formula & symmetry & case & method & result \\
\hline
Zr5CuIn3 & P-62m & - & r²SCAN & cell volume per atom 21.5 Å3/atom \\
Zr2H3 & P42/mcm & (111) surface & RPBE & adsorption energy of atomic hydrogen at the GGA-RPBE level -1.37 eV; E$_{ads}$ of OH (RPBE) -2.266 eV; DFT-RPBE adsorption energy of atomic hydrogen minus that of OH 0.90 eV \\
PbCd$_2$Cl$_6$ (lead cadmium chloride) & No. 162 & - & r2SCAN+rVV10 & ΔH$_f$ -1.42 eV atom⁻¹ \\
FeLaTeO$_6$ & No. 163 & - & r2SCAN+U & calculated minimum direct band gap 2.79 eV; calculated band gap with SOC 2.73 eV \\
NaScHfO4 & Pmc21 & - & r2SCAN+rVV10 & cell volume per atom 11.9 Å3/atom \\
La2ZnTiO6 & P21/c & - & r2SCAN+rVV10 & density 6.61 g/cc; energy above the lowest-energy combination of other phases -28 meV atom⁻¹; E$_{coh}$ per atom 6.55 eV atom⁻¹ \\
GdBr2Cl & C2/m & - & r2SCAN+rVV10 & cell volume per atom 34.2 Å3/atom \\
ThIr$_2$O$_6$ (thorium iridium oxide) & No. 162 & neutral O vacancy, O-rich chemical potentials & r²SCAN & ΔE$_f$ 3.00 eV \\